Simulation summary

F-43m TmNiSb(110) on F-43m AlP(110) / r²SCAN+rVV10 with HSE06 band edges (remark: 4f levels left out) / valence band discontinuity ΔE$_{v}$ (positive if higher in TmNiSb) 1.41 eV / conduction band discontinuity ΔE$_{c}$ (positive if higher in TmNiSb) -0.47 eV
R$\bar{3}$m Bi$_{2}$GeTe$_{4}$ (0001) with a Fm$\bar{3}$m Li$_{2}$O (111) overlayer / r²SCAN+rVV10 with HSE06 band edges / valence band discontinuity ΔE$_{v}$ (positive if higher in Li$_{2}$O) -0.44 eV
Cmc2$_{1}$ Ag$_{2}$GeS$_{3}$ (100) with a P4$_{2}$/mnm SnO$_{2}$ (110) overlayer / r²SCAN+rVV10 with HSE06 band edges / valence band discontinuity ΔE$_{v}$ (positive if higher in SnO$_{2}$) -2.49 eV / conduction band discontinuity ΔE$_{c}$ (positive if higher in SnO$_{2}$) -1.26 eV
I$\bar{4}$2d CuInTe$_{2}$ (001) with a F$\bar{4}$3m BeTe (100) overlayer / r²SCAN+rVV10 with HSE06 band edges / valence band discontinuity ΔE$_{v}$ (positive if higher in BeTe) -0.24 eV / conduction band discontinuity ΔE$_{c}$ (positive if higher in BeTe) 1.31 eV
I$\bar{4}$2d CdSnP$_{2}$ (101) with an I$\bar{4}$2d ZnSnP$_{2}$ (101) overlayer, lattice match 3 / r²SCAN+rVV10 (remark: not checked against measurements) / valence band discontinuity ΔE$_{v}$ (positive if higher in ZnSnP$_{2}$) 0.08 eV / conduction band discontinuity ΔE$_{c}$ (positive if higher in ZnSnP$_{2}$) 0.53 eV
P63/mmc BaAgSb(0001) on P-3m1 HfSe2(0001) / r²SCAN+rVV10 with HSE06 band edges / valence band discontinuity ΔE$_{v}$ (positive if higher in BaAgSb) 1.36 eV / conduction band discontinuity ΔE$_{c}$ (positive if higher in BaAgSb) 0.72 eV
R$\bar{3}$m NiBr$_{2}$ (0001) with a Fm$\bar{3}$m PbSe (100) overlayer / r²SCAN+rVV10 with HSE06 band edges / valence band discontinuity ΔE$_{v}$ (positive if higher in PbSe) 2.35 eV
P$\bar{4}$m2 InGaAs$_{2}$ (001) [zincblende (100)] with an I$\bar{4}$2d MgSiAs$_{2}$ (001) overlayer, lattice match 2 / r²SCAN+rVV10 with dielectric-dependent hybrid r²SCAN band edges (remark: not checked against measurements) / valence band discontinuity ΔE$_{v}$ (positive if higher in MgSiAs$_{2}$) -0.53 eV / conduction band discontinuity ΔE$_{c}$ (positive if higher in MgSiAs$_{2}$) 0.86 eV
Pbca HfO$_{2}$ (010) with a R$\bar{3}$m CdCN$_{2}$ (01$\bar{1}$2) overlayer / r²SCAN+rVV10 with HSE06 band edges / valence band discontinuity ΔE$_{v}$ (positive if higher in CdCN$_{2}$) 1.95 eV / conduction band discontinuity ΔE$_{c}$ (positive if higher in CdCN$_{2}$) -0.46 eV
Pnma SrCaGe (101) with a Pmn2$_{1}$ Cu$_{2}$MgSiS$_{4}$ (110) overlayer / r²SCAN+rVV10 with HSE06 band edges / valence band discontinuity ΔE$_{v}$ (positive if higher in Cu$_{2}$MgSiS$_{4}$) -2.01 eV / conduction band discontinuity ΔE$_{c}$ (positive if higher in Cu$_{2}$MgSiS$_{4}$) 0.24 eV
Pnma LaGaO$_{3}$ (110) with a P6$_{3}$/mmc MoSe$_{2}$ (0001) overlayer / r²SCAN+rVV10 with HSE06 band edges / valence band discontinuity ΔE$_{v}$ (positive if higher in MoSe$_{2}$) 1.87 eV / conduction band discontinuity ΔE$_{c}$ (positive if higher in MoSe$_{2}$) -2.24 eV
P6$_{3}$22 BaAl$_{2}$O$_{4}$ (0001) with a P6$_{3}$/mmc AgCoO$_{2}$ (0001) overlayer / r²SCAN+rVV10 with HSE06 band edges / valence band discontinuity ΔE$_{v}$ (positive if higher in AgCoO$_{2}$) 2.68 eV / conduction band discontinuity ΔE$_{c}$ (positive if higher in AgCoO$_{2}$) -0.16 eV
Pnma Ca$_{2}$Ge (100) with a R$\bar{3}$m B (10$\bar{1}$1) overlayer / r²SCAN+rVV10 with HSE06 band edges / valence band discontinuity ΔE$_{v}$ (positive if higher in B) -0.77 eV / conduction band discontinuity ΔE$_{c}$ (positive if higher in B) 0.58 eV
Fd$\bar{3}$m MgRh$_{2}$O$_{4}$ (100) with a Fm$\bar{3}$m GeTe (100) overlayer / r²SCAN+rVV10 with HSE06 band edges / valence band discontinuity ΔE$_{v}$ (positive if higher in GeTe) 1.44 eV / conduction band discontinuity ΔE$_{c}$ (positive if higher in GeTe) -1.40 eV
Cmcm Ta$_{3}$N$_{5}$ (001) with a Pnnm InS (100) overlayer / r²SCAN+rVV10 with HSE06 band edges / valence band discontinuity ΔE$_{v}$ (positive if higher in InS) -1.85 eV / conduction band discontinuity ΔE$_{c}$ (positive if higher in InS) -2.20 eV
P6$_{3}$mc ZnO (11$\bar{2}$0) with a Cm AlGa$_{3}$N$_{4}$ (010) [wurtzite (11-20)] overlayer / r²SCAN+rVV10 with HSE06 band edges / valence band discontinuity ΔE$_{v}$ (positive if higher in AlGa$_{3}$N$_{4}$) 0.58 eV / conduction band discontinuity ΔE$_{c}$ (positive if higher in AlGa$_{3}$N$_{4}$) 1.79 eV